Computed values

Formula	Symmetry	Case	Functional	Result
Al1 Fe1 Mn1 V1	F-43m, #216	-	PBEsol	unit cell dimension a 5.686 Å; mass per unit volume 6.817 g/cm^3; average nearest-neighbour interatomic distance 2.462 Å
Co2 Fe1 Ni1 Pt4	P2/m, #10	+1% (100) biaxial strain	PBEsol	unit cell dimension a 4.491 Å; lattice parameter b 2.698 Å; c lattice constant 8.890 Å; mass per unit volume 15.98 g/cm^3; average nearest-neighbour interatomic distance 2.618 Å; minimum first-shell distance around Ni 2.620 Å